DFT results

## Sc3ZrN3 (scandium zirconium nitride) (#12), (102) face
DFT (r2SCAN) results
surface energy σ: 1.4 J/m^2

## intermetallic NdZnBi2 (#129), (001) face
r²SCAN+rVV10 results
surface energy σ: 0.5 J/m^2

## KLaTe2 (potassium lanthanum telluride) (#166), (10-11) face
r²SCAN+rVV10 results
surface energy σ: 0.6 J/m^2

## La4Ti3O12 (lanthanum titanium oxide) (#148), (11-23) face
DFT (r2SCAN) results
surface energy σ: 1.2 J/m^2

## Li10BaMg2 (Fmmm), (010) surface
DFT (r2SCAN) results
surface energy σ: 0.5 J/m^2

## Sc2SbTe (R-3m), (10-17) surface
r²SCAN+rVV10 results
surface energy σ: 0.8 J/m^2

## NdNiPt2Si (P4mm), (110) surface, no spin
DFT (r2SCAN) results
surface energy σ: 1.6 J/m^2

## Cu4TeS3 (#31), (101) face
DFT (r2SCAN) results
surface energy σ: 0.4 J/m^2

## chalcopyrite BeSnP2, (213) face
DFT (r2SCAN) results
remark: may be polar
surface energy σ: 1.1 J/m^2

## DyAuIn (P-62m), (10-11) surface
DFT (r2SCAN) results
surface energy σ: 1.2 J/m^2

## Y3In5O12 (Ia-3d), (100) surface
DFT (r2SCAN) results
surface energy σ: 1.2 J/m^2

## CuSb (copper antimonide) (#194), (0001) face
r²SCAN+rVV10 results
surface energy σ: 0.7 J/m^2